Calculated properties

reaction Mo(cyclo[C(CH2)CHCHCHCHCH])(PhMe)* → Mo(PhMe)* + cyclo[C(CH2)CHCHCHCHCH]* on Mo(110) precovered with 9.1 O per nm², 1.75 nm² of surface per periodic cell by harmonic transition-state theory on rev-vdW-DF2 (remark: this method missed its lab check on clean surfaces' barriers; the saddle has no imaginary mode on a rigid slab; the saddle is mainly another motion than the bond's breaking) -> log10 k_fwd (s⁻¹) at 200 °C 8.9, log10 k_fwd (s⁻¹) at 300 °C 9.6, log10 k_fwd (s⁻¹) at 400 °C 10.0, log10 of the reverse reaction rate per site in s⁻¹ at unit coverages and 300 °C 2.6
reaction Ni(EtCp)2* → Ni(EtCp)* + (EtCp)* on Al/Ni-terminated NiAl(110) precovered with 7.3 CH3 per nm², 1.64 nm² of surface per periodic cell by harmonic transition-state theory on RPBE//rev-vdW-DF2 (remark: the barrier may be too high, as the path starts above the reactants' lowest state; a lower path, on which other bonds change too, may exist; may be too fast, as any rise to the separated fragments isn't counted; the reactant is unbound in this method, so this means little) -> log10 k_fwd (s⁻¹) at 200 °C -25.2, log10 k_fwd (s⁻¹) at 300 °C -18.6, log10 k_fwd (s⁻¹) at 400 °C -14.0
AlH2(acac)* → AlH2* + acac* on Ir(111), acac: acetylacetonate by harmonic transition-state theory on optB88-vdW//rev-vdW-DF2 (remark: the same calculation in rev-vdW-DF2 missed its lab check on barriers; a bond is so stretched that an adsorbate may be little more than its pieces; the barrier may be far too high, as the path may not begin at the reactant's lowest pose) -> log10 k_fwd (s⁻¹) at 200 °C -14.6, log10 k_fwd (s⁻¹) at 300 °C -10.1, log10 k_fwd (s⁻¹) at 400 °C -6.9, log10 of the reverse reaction rate per site in s⁻¹ at unit coverages and 300 °C 4.6
RhH(PF3)4* → Rh(PF3)4* + H* on Rh(111) already carrying 5.7 × 10¹⁴ CO/cm², 1.57 nm² of surface per periodic cell by harmonic transition-state theory on r²SCAN+rVV10//rev-vdW-DF2 (remark: the same calculation in rev-vdW-DF2 missed its lab check on clean surfaces' barriers; the slab's lower magnetic state isn't used; may be too fast, as any rise to the separated fragments isn't counted) -> log10 k_fwd (s⁻¹) at 200 °C 11.0, log10 k_fwd (s⁻¹) at 300 °C 11.4, log10 k_fwd (s⁻¹) at 400 °C 11.6
the reaction Ru(EtCp)2* → Ru(cyclo[C(CH2CH3)CCHCHCH])(EtCp)* + H* on Ru(10-15) by harmonic transition-state theory on r²SCAN+rVV10//rev-vdW-DF2 (remark: the same calculation in rev-vdW-DF2 missed its lab check on barriers; an adsorbate's ring lies on the surface, and has nearly left its metal; the barrier may be too low, as DFT didn't follow the whole path) -> log10 k_fwd (s⁻¹) at 200 °C 6.3, log10 k_fwd (s⁻¹) at 300 °C 7.4, log10 k_fwd (s⁻¹) at 400 °C 8.2, log10 of the reverse reaction rate per site in s⁻¹ at unit coverages and 300 °C -13.3
the reaction AlH(CH3)2* → Al(CH3)2* + H* on Al-terminated RuAl(100) precovered with 2.5 acac per nm², 1.61 nm² cell, acac: acetylacetonate by harmonic transition-state theory on RPBE//rev-vdW-DF2 (remark: the barrier may be too high, as the path starts above the reactants' lowest state; the layer rearranges into a higher form than its reference, and a lower one may exist) -> log10 k_fwd (s⁻¹) at 200 °C -2.1, log10 k_fwd (s⁻¹) at 300 °C 0.7, log10 k_fwd (s⁻¹) at 400 °C 2.6, log10 of the reverse reaction rate per site in s⁻¹ at unit coverages and 300 °C 5.0, log10 of the reactive uptake coefficient at 300 °C, excluding site blocking by the layer -14.8
decomposition of chemisorbed or physisorbed CHOH to surface-bound COH and H on Hf/N-terminated HfN(100) by harmonic transition-state theory on r²SCAN+rVV10//rev-vdW-DF2 (remark: the same calculation in rev-vdW-DF2 missed its lab check on barriers) -> log10 k_fwd (s⁻¹) at 200 °C 0.5, log10 k_fwd (s⁻¹) at 300 °C 2.6, log10 k_fwd (s⁻¹) at 400 °C 4.1, log10 of the reverse reaction rate per site in s⁻¹ at unit coverages and 300 °C 4.1
the reaction SiCH3* → CH3* + Si* on Si-terminated NiSi2(111) precovered with 5.2 CH3 per nm², 1.15 nm² cell by harmonic transition-state theory on RPBE//rev-vdW-DF2 -> log10 k_fwd (s⁻¹) at 200 °C 0.9, log10 k_fwd (s⁻¹) at 300 °C 3.0, log10 k_fwd (s⁻¹) at 400 °C 4.5, log10 of the reverse reaction rate per site in s⁻¹ at unit coverages and 300 °C 3.2
the reaction HI* → H* + I* on Al/Rh-terminated RhAl(110) precovered with 4.9 I per nm², 1.01 nm² cell by harmonic transition-state theory on r²SCAN+rVV10//rev-vdW-DF2 (remark: the same calculation in rev-vdW-DF2 missed its lab check on clean surfaces' barriers; an adsorbed state may be short-lived; a lower path, on which other bonds change too, may exist) -> log10 k_fwd (s⁻¹) at 200 °C 8.7, log10 k_fwd (s⁻¹) at 300 °C 9.3, log10 k_fwd (s⁻¹) at 400 °C 9.8
SiICH2CHCH2(ads) → CH2CHCH2(ads) + SiI(ads) on NiSi(010) (Ni–Si termination, axis order b < a < c) by harmonic transition-state theory on optB88-vdW//rev-vdW-DF2 (remark: the same calculation in rev-vdW-DF2 missed its lab check on barriers; the saddle has no imaginary mode on a rigid slab; the barrier may be too low, as DFT didn't follow the whole path) -> log10 k_fwd (s⁻¹) at 200 °C 1.9, log10 k_fwd (s⁻¹) at 300 °C 3.8, log10 k_fwd (s⁻¹) at 400 °C 5.2, log10 of the reverse reaction rate per site in s⁻¹ at unit coverages and 300 °C 4.0
the reaction H2* → 2 H* on Co/Si-terminated CoSi(100) precovered with 13.7 Si per nm², 1.17 nm² cell by harmonic transition-state theory on RPBE//rev-vdW-DF2 -> log10 k_fwd (s⁻¹) at 200 °C 2.6, log10 k_fwd (s⁻¹) at 300 °C 3.8, log10 k_fwd (s⁻¹) at 400 °C 4.6, log10 of the reverse reaction rate per site in s⁻¹ at unit coverages and 300 °C -1.0, log10 of the reaction probability per gas-surface collision at 300 °C -8.2
ZrCl3* → ZrCl2* + Cl* on the Al-terminated D0₂₃ ZrAl3(110) surface by harmonic transition-state theory on optB88-vdW//rev-vdW-DF2 (remark: the same calculation in rev-vdW-DF2 missed its lab check on barriers) -> log10 k_fwd (s⁻¹) at 200 °C 8.4, log10 k_fwd (s⁻¹) at 300 °C 9.1, log10 k_fwd (s⁻¹) at 400 °C 9.7, log10 of the reverse reaction rate per site in s⁻¹ at unit coverages and 300 °C 7.4
the reaction SiFI* → SiI* + F* on Si-terminated Mo5Si3(110) by harmonic transition-state theory on rev-vdW-DF2 (remark: this method missed its lab check on barriers) -> log10 k_fwd (s⁻¹) at 200 °C 3.7, log10 k_fwd (s⁻¹) at 300 °C 5.2, log10 k_fwd (s⁻¹) at 400 °C 6.3, log10 of the reverse reaction rate per site in s⁻¹ at unit coverages and 300 °C 8.0
decomposition of chemisorbed or physisorbed CHOH to surface-bound HCO and H on Si/Ti-terminated Ti5Si3(0001) by harmonic transition-state theory on RPBE//rev-vdW-DF2 (remark: the program warned about an electronic state) -> log10 k_fwd (s⁻¹) at 200 °C 8.6, log10 k_fwd (s⁻¹) at 300 °C 9.5, log10 k_fwd (s⁻¹) at 400 °C 10.1, log10 of the reverse reaction rate per site in s⁻¹ at unit coverages and 300 °C -8.9
iodine loss from adsorbed SiF2I2 (SiF2I2* → SiF2I* + I*) on the Mo/Si-terminated (110) slab of tetragonal MoSi2 by harmonic transition-state theory on optB88-vdW//rev-vdW-DF2 (remark: the same calculation in rev-vdW-DF2 missed its lab check on barriers) -> log10 k_fwd (s⁻¹) at 200 °C 11.6, log10 k_fwd (s⁻¹) at 300 °C 11.7, log10 k_fwd (s⁻¹) at 400 °C 11.8, log10 of the reverse reaction rate per site in s⁻¹ at unit coverages and 300 °C 2.8, log10 of the reaction probability per gas-surface collision at 300 °C 0.0
HCHO* → CH2* + O* on η2-CuAl(001) (Al/Cu-terminated, axis convention b < c < a) by harmonic transition-state theory on RPBE//rev-vdW-DF2 -> log10 k_fwd (s⁻¹) at 200 °C 2.9, log10 k_fwd (s⁻¹) at 300 °C 4.7, log10 k_fwd (s⁻¹) at 400 °C 6.0, log10 of the reverse reaction rate per site in s⁻¹ at unit coverages and 300 °C -1.9, log10 of the reaction probability per gas-surface collision at 300 °C 0.0
the reaction CH3NC(CH3)NCH2* → CH3NC(CH3)NCH* + H* on Cu(111) by harmonic transition-state theory on rev-vdW-DF2 (remark: this method missed its lab check on barriers) -> log10 k_fwd (s⁻¹) at 200 °C 2.6, log10 k_fwd (s⁻¹) at 300 °C 4.5, log10 k_fwd (s⁻¹) at 400 °C 5.8, log10 of the reverse reaction rate per site in s⁻¹ at unit coverages and 300 °C 8.0, log10 of the reaction probability per gas-surface collision at 300 °C -1.0
SiI* + H* → HI* + Si* on CoSi2 (110), mixed Co–Si terminated surface by harmonic transition-state theory on r²SCAN+rVV10//rev-vdW-DF2 (remark: the same calculation in rev-vdW-DF2 missed its lab check on barriers; only an estimate, as no saddle converged) -> log10(k_f/s⁻¹) at 200 °C, per site at unit coverages -7.9, log10(k_f/s⁻¹) at 300 °C, per site at unit coverages -4.2, log10(k_f/s⁻¹) at 400 °C, per site at unit coverages -1.6, log10 of the reverse reaction rate per site in s⁻¹ at unit coverages and 300 °C 8.8
the reaction Cu(cod)* → Cu* + cod* on Al/Cu-terminated θ-CuAl2(101), cod: 1,5-cyclooctadiene by harmonic transition-state theory on RPBE//rev-vdW-DF2 (remark: the saddle has no imaginary mode on a rigid slab; an earlier saddle may be higher) -> log10 k_fwd (s⁻¹) at 200 °C 12.7, log10 k_fwd (s⁻¹) at 300 °C 12.7, log10 k_fwd (s⁻¹) at 400 °C 12.7, log10 of the reverse reaction rate per site in s⁻¹ at unit coverages and 300 °C 11.4
Al(CH2CHCH2)Cl* → AlCl* + CH2CHCH2* on Al-terminated Ni2Al3(10-11) by harmonic transition-state theory on rev-vdW-DF2 (remark: this method missed its lab check on barriers) -> log10 k_fwd (s⁻¹) at 200 °C 5.5, log10 k_fwd (s⁻¹) at 300 °C 7.0, log10 k_fwd (s⁻¹) at 400 °C 8.0, log10 of the reverse reaction rate per site in s⁻¹ at unit coverages and 300 °C 3.5
reaction TiCpCl* → Ti(Cp)* + Cl* on Si/Ti-terminated C54-TiSi2(131) (axes a < b < c) by harmonic transition-state theory on RPBE//rev-vdW-DF2 -> log10 k_fwd (s⁻¹) at 200 °C 2.4, log10 k_fwd (s⁻¹) at 300 °C 4.3, log10 k_fwd (s⁻¹) at 400 °C 5.6, log10 of the reverse reaction rate per site in s⁻¹ at unit coverages and 300 °C 9.2
reaction CO* → C* + O* on Si-terminated tetragonal WSi2(112) precovered with 9.6 CO per nm², 1.24 nm² of surface per periodic cell by harmonic transition-state theory on rev-vdW-DF2 (remark: this method missed its lab check on clean surfaces' barriers; the surface itself rearranges; an adsorbed state may be short-lived; the layer has a lower arrangement that the search missed; the search may have missed a lower arrangement of the layer; may include a further rebuilding of the surface; the layer is metastable) -> log10 k_fwd (s⁻¹) at 200 °C 2.2, log10 k_fwd (s⁻¹) at 300 °C 3.9, log10 k_fwd (s⁻¹) at 400 °C 5.1
reaction Ta((CH3)3CN)(N(CH3)2)2(NH2)* → Ta((CH3)3CN)(N(CH3)2)2* + NH2* on N-terminated ε-TaN(10-11) by harmonic transition-state theory on RPBE//rev-vdW-DF2 (remark: the barrier may be far too high, as the path may not begin at the reactant's lowest pose) -> log10 k_fwd (s⁻¹) at 200 °C 2.5, log10 k_fwd (s⁻¹) at 300 °C 4.5, log10 k_fwd (s⁻¹) at 400 °C 5.9, log10 of the reverse reaction rate per site in s⁻¹ at unit coverages and 300 °C -6.0
decomposition of surface-bound SiF4 to surface-bound SiF3 and F on Si-terminated IrSi(011) (b < a < c) bearing an Si precoverage of 15.3 per nm², 1.57 nm² of surface per periodic cell by harmonic transition-state theory on RPBE//rev-vdW-DF2 (remark: the surface itself rearranges; the layer is metastable; DFT didn't follow the whole path; the reactant is unbound in this method, so this means little) -> log10 k_fwd (s⁻¹) at 200 °C 1.0, log10 k_fwd (s⁻¹) at 300 °C 2.8, log10 k_fwd (s⁻¹) at 400 °C 4.1